DFT results

* amorphous HfO2 with 6.7 OH per nm², reaction [C4H9S]* + Y(MeCp)3 → MeCp* + [C4H9S]Y(MeCp)2 (Y(MeCp)3 = tris(methylcyclopentadienyl)yttrium) at a full inhibitor layer of butanethiol (bound by BuSH + OH* → C4H9S* + H2O; 3.3 per nm²), 1.19 nm² cell, gas at 10 Pa: transition-state theory on optB88-vdW//r²SCAN+rVV10 (remark: not checked against measurements; crowded by its periodic images; from a constrained structure, not a true saddle; one patch of a glass that a learned potential made; with estimated vibrations) Arrhenius activation energy of the reaction from the adsorbed state (250 °C) 1.33 eV, log10 of the rate constant of the reaction from the adsorbed state in s⁻¹ (250 °C) -1.7
* bare TiN(100), bis(ethylcyclopentadienyl)ruthenium adsorbed on a full inhibitor layer of diethyl disulfide (bound by Et2S2 → 2 C2H5S*; 2.8 per nm²), 1.78 nm² cell: r²SCAN+rVV10 (remark: its electronic state is in doubt) shortest distance from the molecule's H to an inhibitor's H 2.28 Å, height of the precursor's Ru above the undisturbed layer's top heavy atom 2.9 Å, net Bader charge of the adsorbed molecule 0.01 e